{"compound": "Si-terminated PtSi(011) with subsurface interstitial F", "system": "axes b < a < c, the most weakly bound atom of an adsorbed layer of 5.1 F atoms/nm² (4 per cell), with the others left on the surface, most stable site 2.37 to 4.73 Å deep", "method": "rev-vdW-DF2", "remark": "this method missed its lab check on pure metals", "energy relative to the F adatom [eV]": 3.92}